compound  system  functional  remark  ²⁹Si isotropic hf coupling (A_xx + A_yy + A_zz)/3 [MHz]  b(²⁹Si) (A∥ = a + 2b) [MHz]
4H-SiC  nitrogen–fluorine complex (N_i–F_C), 4H polytype, charge +1, spin 1/2, on the hexagonal site of C, about Cs symmetry, nucleus: Si with 3 C at 1.85 to 1.89 Å and 1 N at 1.86 Å, 1.86 Å from the atom with the most spin, mean of 2 alike  DD-PBE0 on HSE06 geometries  a lower, rearranged state exists; the isotropic part lacks core polarization  0.91  -0.74
Si  zinc–zinc complex (Zn_Si–Zn_Si), charge -1, spin 1/2, about C2h symmetry, nucleus: Si with 4 Si at 2.35 to 2.36 Å, 3.81 Å from the atom with the most spin, mean of 4 alike  HSE06  probably depends on the cell's size; the isotropic part lacks core polarization  -5.02  -2.59
beta-Si3N4  substitutional gold on the silicon site, charge +1, spin 1, about C1 symmetry, nucleus: Si with 4 N at 1.69 to 1.77 Å, 3.3 Å from the atom with the most spin  r2SCAN on HSE06 geometries  the isotropic part lacks core polarization  10.7  -0.70
alpha-quartz SiO2  fluorine interstitial, charge 0, spin 1/2, about C1 symmetry, nucleus: Si with 4 O at 1.60 to 1.68 Å, 1.68 Å from the atom with the most spin  HSE06  the isotropic part lacks core polarization  30.4  -0.63